First-principles data

AM05 run on orthorhombic Hf2CrMoN2 (hafnium chromium molybdenum nitride) [Amm2] finished: calculated band gap = 0.00 eV
TASK run on monoclinic Ca2GaSe4 (calcium gallium selenide) [P2_1/c] finished: calculated band gap = 1.86 eV
r²SCAN run on monoclinic W-Co-Ni-Rh compound W2Co2NiRh [C2] finished: calculated band gap = 0.00 eV
HSE06 run on tetragonal Cu6TaVTe8 (copper tantalum vanadium telluride) [P-4m2], +3% biaxial strain parallel to (110) finished: calculated band gap = 1.43 eV
mBJ run on MgV2ZrO6 [R3], spins ferromagnetic finished: calculated band gap = 0.00 eV
vdW-DF3-opt2 run on monoclinic C10H2Br2O2S2 [C2/c] finished: calculated band gap = 0.83 eV
r²SCAN+rVV10 run on YCuGa [C2/m] finished: calculated band gap = 0.00 eV
r²SCAN run on HgGeZn2Te4 [C2/m] finished: calculated band gap = 0.00 eV
HSE06 run on Au2CuIn [P4/mmm] finished: calculated band gap = 0.00 eV
SOGGA11 run on ε1-tricopper germanide, [100] axis strained by +2%, remaining dimensions unchanged finished: calculated band gap = 0.00 eV
HSE06 run on trigonal TaHf7N4 (tantalum hafnium nitride) [P3m1], lattice fixed to that of TaNb7N4 finished: calculated band gap = 0.00 eV
GW (G₀W₀@r²SCAN) run on Zn3S2Se [P63mc] finished: calculated band gap = 3.07 eV
HSE06+D3 run on monoclinic C5H4F2OS2 [C2/c], +1.5% biaxial strain parallel to (100) finished: calculated band gap = 4.53 eV
HSE06@PBE run on chalcopyrite silver gallium disulfide [I-42d] finished: calculated band gap = 2.21 eV [measured: band gap = 2.62 eV (298 K)]
HSE06 run on LaPt5As [P4/mmm] finished: calculated band gap = 0.00 eV
HSE06 run on trigonal FrKNaSb (francium potassium sodium antimonide) [P-3m1] finished: calculated band gap = 0.69 eV
rSCAN run on Al2Ni [I4/mcm] finished: calculated band gap = 0.00 eV
LDA run on CaAg6Ge2 [P4/mmm] finished: calculated band gap = 0.00 eV
HSE06 run on SiGe11 [C222] finished: calculated band gap = 0.84 eV
HSE12s run on trigonal Li3AgSc4Se8 (lithium silver scandium selenide) [P-3m1] finished: calculated band gap = 1.66 eV
TASK run on rhombohedral Cd2 In1 O6 Sb1 [R3], +1.5% axial strain in the [0001] direction finished: calculated band gap = 2.17 eV
HSE06+D3 run on monoclinic ethenetetracarbonitrile [P2_1/c] finished: calculated band gap = 3.26 eV
DD-r²SCANH run on monoclinic C8H8BrNO2 [P2_1], strained +6.75% in shear between [100] and [010] finished: calculated band gap = 4.83 eV
WC run on orthorhombic Ti-Nb-Ga compound TiNb6Ga [Amm2] finished: calculated band gap = 0.00 eV